Computed values

Within PBEsol ΔSCF on r2SCAN+rVV10 geometries, a C atom (bonded to 3 H and C; 1.4 Å above the adsorbate-free surface's top heavy atom) of intact adsorbed ZnEt2 on fluorinated (-111) surface of monoclinic HfO2 with 18.3 F atoms per nm² (0.76 nm⁻² coverage) (remark: its lab check passed, but had no case like this; the surface is metastable, as it has a lower form; a bond of the surface opens) is found to have a core-level C 1s binding energy (from the vacuum level of the adsorbate-free surface, calibrated to one measured line) of 290.24 eV.
Within r2SCAN ΔSCF on r2SCAN+rVV10 geometries, a C atom (bonded to 3 C; 3.8 Å above the adsorbate-free surface's top heavy atom) of intact adsorbed Mg(EtCp)2 on hydroxylated alpha-phase Al2O3 (0001) with 15.3 × 10¹⁴ bridging OH groups per cm² (0.73 nm⁻² coverage) (remark: its lab check passed, but had no case like this; partly dissociated, with a bond stretched by over 18%) is found to have a core-level C 1s binding energy (from the vacuum level of the adsorbate-free surface, calibrated to one measured line) of 286.70 eV.
Within HSE06 ΔSCF on r2SCAN+rVV10 geometries, a C atom (in a molecule with no bond to the surface; bonded to H, 2 C and Zr; one of 5 alike) of intact adsorbed ZrCp(NMe2)3 on β-Si3N4(0001) surface with 6.0 NH2 and 6.0 NH groups per nm² (0.67 nm⁻² coverage) (remark: its lab check passed, but had no case like this) is found to have a core-level C 1s binding energy (from the vacuum level of the adsorbate-free surface, calibrated to one measured line) of 289.40 eV.
Within PBEsol ΔSCF on r2SCAN+rVV10 geometries, a C atom (bonded to 2 H, O and C; one of 3 alike) of intact adsorbed (3-aminopropyl)triethoxysilane on amorphous SiO2 with 4.1 F atoms/nm² (0.69 nm⁻² coverage) (remark: its lab check passed, but had no case like this; one small patch, and a learned potential made the glass; the surface is metastable, as it has a lower form) is found to have a core-level C 1s binding energy (from the vacuum level of the adsorbate-free surface, calibrated to one measured line) of 292.42 eV.